{"compound": "STaTe", "space_group": "P2_1/m, monoclinic", "method": "r2SCAN+rVV10", "volume [Å³ per atom]": 23.3}
{"compound": "diamond cubic Si", "space_group": "Fd-3m", "method": "derived from HSE06, and from the study of doping limits (r2SCAN, against HSE06's band edges)", "span between the two doping limits [eV]": 3.77}